HSE06 run on monoclinic Cr2P5O16 (P2/c, no. 13) finished: calculated band gap = 0.6 eV
r²SCAN+rVV10 run on monoclinic AuAsTe2 (P2, no. 3) finished: bulk modulus = 28 GPa
r2SCAN run on Nb4AuC3 (P63/mmc) finished: permittivity at 633 nm (ε1) = -3.3, permittivity at 633 nm (ε2) = 26
r2SCAN run on tetragonal Y2VRu5Si2 (P4/mbm, no. 127) finished: mean Bader charge (Y) = 1.65 e, mean Bader charge (V) = 1.09 e, mean Bader charge (Ru) = -1.05 e, mean Bader charge (Si) = 0.43 e
r2SCAN run on VCrCo (P4/nmm) finished: mean interband ε2 from 800 to 2500 nm = 35
r2SCAN run on Cs2Rb3OsO6 (C2/m), 189Os Mössbauer spectrum finished: isomer shift against a source of ¹⁸⁹Ir (Os) = -1.62 mm/s
r2SCAN run on cubic Ti3MoN4 (Pm-3m, no. 221) finished: shear modulus = 166 GPa, Young's modulus = 422 GPa, Poisson ratio = 0.27, density = 6.37 g/cm³, hydrostatic bulk modulus = 312 GPa, universal anisotropy index = 0.22
r²SCAN+rVV10 run on monoclinic CsPdS (C2/m, no. 12) finished: reflectance (450 nm) = 14 %, reflectance (550 nm) = 19 %, reflectance (633 nm) = 34 %, reflectance (650 nm) = 36 %
r²SCAN+rVV10 run on monoclinic C10H18N2O8Zn (P2_1/c, no. 14) finished: bulk over shear modulus = 2.10, longitudinal sound speed = 4.43 km/s, transverse sound speed = 2.39 km/s, mean sound speed = 2.67 km/s, Debye temperature = 382 K, minimum lattice thermal conductivity = 1.2 W/(m K)
r²SCAN+rVV10 run on ScI4 (P-1) finished: formation energy = -1.1 eV/atom
r²SCAN+rVV10 run on Cs3Rb3SrI8 (R-3m) finished: quadrupole coupling size (Rb) = 4.50 MHz, highest NQR line (Rb) = 2.35 MHz, field gradient Vzz (Sr) = 0.29 ×10²¹ V/m², field gradient's asymmetry (Sr) = 0.00, quadrupole coupling size (Sr) = 2.17 MHz, highest NQR line (Sr) = 0.361 MHz
r2SCAN run on rhombohedral Zr3Pd2Zn7 (R-3m, no. 166) finished: mean Bader basin volume (Zr) = 16.8 Å³, mean Bader basin volume (Pd) = 18.7 Å³, mean Bader basin volume (Zn) = 15.2 Å³
r²SCAN shifted to the HSE06 gap run on PdAuF6 (P-1) finished: refractive index at long wavelengths = 2.28, electronic permittivity = 5.20, refractive index at 589 nm = 2.91, birefringence at long wavelengths = 0.462, birefringence at 589 nm = 1.245, onset of direct absorption at 1 per μm = 2.24 eV
r²SCAN+rVV10 run on phosphammite ((NH4)2HPO4) finished: mean Bader basin volume (N) = 16.5 Å³, mean Bader basin volume (H) = 2.3 Å³, mean Bader basin volume (P) = 2.9 Å³, mean Bader basin volume (O) = 17.4 Å³
HSE06 run on monoclinic Ce2MnO2S2 (C2/m, no. 12) finished: calculated least direct gap = 2.98 eV
r2SCAN run on rhombohedral YMgPt4Ga2 (R-3m, no. 166) finished: interband ε2 (3 eV) = 8.3, interband ε2 (5 eV) = 6.2
HSE06 run on monoclinic Tl2PaI2Br4 (C2/m, no. 12) finished: calculated band gap = 3.1 eV
r²SCAN+rVV10 run on monoclinic Cs3BAs2 (C2/c, no. 15) finished: volume = 38 Å³/atom
r2SCAN run on monoclinic Sr2BiAmO6 (P2_1/c, no. 14) finished: energy above hull = 0.0 meV/atom, cohesive energy = 5.06 eV/atom, density = 7.68 g/cm³, formation energy with spin-orbit coupling = -2.548 eV/atom
r²SCAN+SOC run on chalcopyrite AgGaSe2 finished: valence split off energy = 0.22 eV, valence spin splitting = 27 meV, valence spin splitting coefficient α = 0.40 eV Å, conduction spin splitting = 0.00 meV, conduction spin splitting coefficient α = 0.09 eV Å
r2SCAN run on SrEu(OH)2I2 (Cm) finished: electron density of states mass = 0.21 m_e, effective density of conduction states at 300 K = 2.3e+18 per cm³, distance to the next conduction band of its spin = 1.16 eV, distance to the conduction bottom of the other spin = 0.15 eV, hole density of states mass = 20 m_e, effective density of valence states at 300 K = 2.2e+21 per cm³
r²SCAN+rVV10 run on triclinic C12H20N14Ni (P-1, no. 2) finished: energy above hull = 217 meV/atom, cohesive energy = 4.51 eV/atom, density = 1.78 g/cm³
r2SCAN run on tetragonal Fe2Co4Ge2C (I4/mmm, no. 139) finished: states at the Fermi level per eV per atom of its element (Fe 3d) = 0.30, states at the Fermi level per eV per atom of its element (Co 3d) = 0.28, states at the Fermi level per eV per atom of its element (Ge 4s) = 0.027, states at the Fermi level per eV per atom of its element (Ge 4p) = 0.085, states at the Fermi level per eV per atom of its element (C 2p) = 0.035
r²SCAN+U run on colquiriite-type LiCaNiF6 finished: bulk over shear modulus = 2.16, longitudinal sound speed = 5.84 km/s, transverse sound speed = 3.12 km/s, mean sound speed = 3.49 km/s, Debye temperature = 453 K, minimum lattice thermal conductivity = 1.3 W/(m K)